Q: What does PBEsol give for InMn5Ti3 (Imm2, #44) (remark: doubtful: the cell and its end members may not have kept one structure)?
A: The formation energy referenced to the I4/mmm phases of Ti8In and Mn8In is -139.6 meV per atom.

Task: estimate the vdW-DF-cx result for InMn7Ti (Imm2, #44) (remark: doubtful: it includes the strain energy of another functional's geometry).
Answer: formation energy referenced to the I4/mmm phases of Ti8In and Mn8In -41.70 meV per atom